{"formula": "BaLaNi2Ge4", "sg": "Amm2", "xc": "r²SCAN", "absorption cross section per unit volume of a small sphere in water from 400 to 700 nm [μm²/μm³]": 16, "absorption cross section per unit volume of a small sphere in water from 700 to 1350 nm [μm²/μm³]": 8.6}
{"formula": "SrPdZn2Ga", "sg": "Imm2", "xc": "r²SCAN", "volume [Å³/atom]": 20.1}
{"formula": "RaTiO3", "sg": "Pm-3m", "xc": "HSE", "theoretical E_g (direct) [eV]": 3.03, "theoretical band gap in the presence of spin-orbit coupling [eV]": 2.79, "theoretical direct band gap with SOC [eV]": 2.79}
{"formula": "Cs2CoPd2Se4", "sg": "Fmmm", "xc": "r2SCAN+rVV10", "average QTAIM charge of Cs [e]": 0.79, "average QTAIM charge of Co [e]": 0.52, "average QTAIM charge of Pd [e]": 0.08, "average QTAIM charge of Se [e]": -0.56}
{"formula": "KSrVO4", "sg": "P212121", "xc": "r²SCAN", "average electron effective mass [m_e]": 16.00}
{"formula": "Sc5Pd4Cu", "sg": "P4/mmm", "xc": "r²SCAN", "electronic density of states at the Fermi level N(E_F) [per eV per atom]": 0.63}
{"formula": "Fe7Ni", "sg": "Im-3m", "xc": "r²SCAN", "electronic density of states at the Fermi level N(E_F) [per eV per atom]": 0.30}
{"formula": "SrAl2Te4", "sg": "Cccm", "xc": "r2SCAN+rVV10", "d_NN(Al–Te) [Å]": 2.62, "d_NN(Sr–Te) [Å]": 3.47}
{"formula": "Na3MnNp2Se6", "sg": "C2/m", "xc": "r2SCAN+rVV10", "average QTAIM charge of Na [e]": 0.86, "average QTAIM charge of Mn [e]": 1.21, "average QTAIM charge of Np [e]": 1.84, "average QTAIM charge of Se [e]": -1.24}
{"formula": "TiPd8", "sg": "I4/mmm", "xc": "r²SCAN", "elastic shear modulus [GPa]": 60.3, "elastic modulus (E) [GPa]": 163, "Poisson ratio (ν)": 0.36, "mass density [g/cc]": 11.2, "K [GPa]": 189, "universal anisotropy index (5G_V/G_R + K_V/K_R − 6)": 1.5}
{"formula": "Pd5Ag2Sb", "sg": "I4/mmm", "xc": "r²SCAN", "electronic density of states at the Fermi level N(E_F) [per eV per atom]": 0.42}
{"formula": "Na3Y3PaSe8", "sg": "R-3m", "xc": "r2SCAN+rVV10", "average QTAIM charge of Na [e]": 0.86, "average QTAIM charge of Y [e]": 1.97, "average QTAIM charge of Pa [e]": 2.09, "average QTAIM charge of Se [e]": -1.32}